{"formula": "bare NiAl(110)", "case": "surface Ni atom (bonded to 6 Al and 4 Ni, and to C of the adsorbate; level with the adsorbate-free surface's top heavy atom) beside adsorbed MgCp2 (with a ligand detached from its metal), coverage 1.08 per nm²", "xc": "r2SCAN ΔSCF on r2SCAN+rVV10 geometries", "remark": "its lab check passed, but had no case like this; partly dissociated, with a bond stretched by over 18%", "core-level Ni 2p3/2 binding energy (from the Fermi level, calibrated to one measured line) [eV]": 852.75, "core-level Ni 2p3/2 binding-energy shift (relative to the substrate's own line) [eV]": -0.12, "initial-state part of the Ni 2p3/2 shift (relative to the substrate's own line) [eV]": -0.06, "final-state (screening) part of the Ni 2p3/2 shift (relative to the substrate's own line) [eV]": -0.06}
{"formula": "bare NiSi (010) substrate (Pnma axes, b < a, c)", "case": "surface Ni atom (bonded to 4 Si, and to I and Hf of the adsorbate; 0.2 Å above the adsorbate-free surface's top heavy atom) beside reacted HfI4 (split into HfI2 (on Ni and Si), I (on Ni) and I (on Si)), coverage 0.89 per nm²", "xc": "RPBE ΔSCF on r2SCAN+rVV10 geometries", "remark": "its lab check passed, but had no case like this; the thin slab distorts; the surface is metastable, as it has a lower form; its calibration, in a metal, may not carry over; other products may be lower", "core-level Ni 2p3/2 binding energy (from the Fermi level, calibrated to one measured line) [eV]": 852.99}
{"formula": "bare Ni(111)", "case": "surface Ni atom (bonded to 9 Ni, and to Cl of the adsorbate; level with the adsorbate-free surface's top heavy atom; one of 7 alike) beside the adsorbed product of the step MoCl5 → MoCl4* + Cl*, coverage 1.20 per nm²", "xc": "RPBE ΔSCF on r2SCAN+rVV10 geometries", "remark": "its lab check passed, but had no case like this; its calibration, in a metal, may not carry over; the product may have lower forms; about the mean of a spin-split line", "core-level Ni 2p3/2 binding energy (from the Fermi level, calibrated to one measured line) [eV]": 851.64}